Calculations on a freestanding (100)-oriented HfO2 thin film 6 cation layers thick, cut from the ferroelectric orthorhombic Pca2_1 phase (polar axis c, 1×2 cell, bare, doped with 2 Gd for Hf and 1 O vacancy per 51 Å² cell, dopants in the middle layers) with r²SCAN+rVV10 (remark: not checked against measurements; the doped film is only metastable) yield a solution energy relative to bixbyite Gd2O3 and monoclinic HfO2 of 0.765 eV per Gd and a doping-induced change in vacuum-level offset (absolute value) of 0.44 eV.
Calculations on a free-standing (-111) film of 6 cation layers cut from monoclinic (P21/c) ZrO2 (bare, doped with 2 Gd for Zr and 1 O vacancy per 44 Å² cell, dopants in the second cation layer) with LDA on r²SCAN+rVV10 geometries (remark: not checked against measurements) yield a solution energy relative to bixbyite Gd2O3 and monoclinic ZrO2 of 0.213 eV per Gd and a change in vacuum-level discontinuity on dopant incorporation (surface near the dopants minus remote surface) of -0.08 eV.
With r²SCAN+rVV10, we obtain for a slab model of the tetragonal Hf0.5Zr0.5O2 (101) surface (P42/nmc, free-standing, 6 cation layers) (indexed on a 3.6 × 3.6 × 5.2 Å cell, Hf and Zr in alternate planes, bare, doped with 2 Gd for Hf and 1 O vacancy per 45 Å² cell, dopants in the outermost cation layer) (remark: not checked against measurements; the doped film is only metastable) a solution energy relative to bixbyite Gd2O3 and monoclinic HfO2 of -0.960 eV per Gd and a change in vacuum-level discontinuity on dopant incorporation (surface near the dopants minus remote surface) of -0.14 eV.